DFT results

* the reaction Cu(hfac)(vtms)* → Cu(hfac)* + vtms* on Al-terminated θ-CuAl2(001) precovered with 5.5 C2H5 per nm², 1.83 nm² cell, hfac: hexafluoroacetylacetonate, vtms: vinyltrimethylsilane, SiC5H12: RPBE//rev-vdW-DF2 (remark: the surface itself rearranges; it may split as it lands; no saddle was found on the path; the reactant is unbound in this method, so this means little) ΔE_max of the proposed path vs. adsorbed reactant 1.38 eV